First-principles data

rev-vdW-DF2 predicts that the elementary step Al(CH3CH(CH2)CH3)(CH2CHCH2)* ⟶ Al(CH2CHCH2)* + CH3CH(CH2)CH3* on Al/Rh-terminated RhAl(110) has a Al-C distance in the transition state (breaking bond) of 2.72 Å, a magnitude of the transition state's imaginary frequency (rigid slab) of 123 cm-1, a net Bader charge on the adsorbate in the transition state of 0.40 e and a zero-point correction to the forward barrier of -0.06 eV. rev-vdW-DF2 predicts that Al(CH3)I dissociation into AlI and CH3 on the Al-terminated (110) surface of γ-TiAl has a Al-C distance in the transition state (breaking bond) of 2.63 Å, a magnitude of the transition state's imaginary frequency (rigid slab) of 68 cm-1, a net Bader charge on the adsorbate in the transition state of -0.99 e and a zero-point correction to the forward barrier of -0.01 eV. rev-vdW-DF2 predicts that the reaction Al(CH3)2(Cp)* → Al(CH3)(Cp)* + CH3* on Al/Ni-terminated NiAl(110) has a Al-C distance in the transition state (breaking bond) of 2.62 Å, a magnitude of the transition state's imaginary frequency (rigid slab) of 100 cm-1, a net Bader charge on the adsorbate in the transition state of -0.15 e and a zero-point correction to the forward barrier of 0.02 eV. rev-vdW-DF2 gives the ligand dissociation step Al(N(CH3)2)(CH3)_ads → Al(N(CH3)2)_ads + CH3_ads on the Al-terminated Al3Ta(110) slab a Al-C distance in the transition state (breaking bond) of 3.84 Å, a magnitude of the transition state's imaginary frequency (rigid slab) of 34 cm-1 and a zero-point correction to the forward barrier of -0.04 eV. rev-vdW-DF2 predicts that the elementary step Al(C2H5)3I* + TiI3* → Al(C2H5)2I* + Ti(C2H5)I3* on Al-terminated Al3Ti(110) (remark: the barrier may be too low, as DFT didn't follow the whole path) has a Al-C distance in the transition state (breaking bond) of 2.83 Å, a C-Ti distance in the transition state (forming bond) of 3.21 Å, a magnitude of the transition state's imaginary frequency (rigid slab) of 36 cm-1, a net Bader charge on the adsorbate in the transition state of -1.54 e and a zero-point correction to the forward barrier of 0.00 eV.